Task: estimate the r2SCAN meta-GGA result for the (121) surface of V2C (Pbcn).
Answer: surface energy 3.1 J/m²

Q: What does r2SCAN meta-GGA give for the (001) face of orthorhombic Ba3Al2Si2 (Immm, #71)?
A: The surface energy is 0.3 J/m².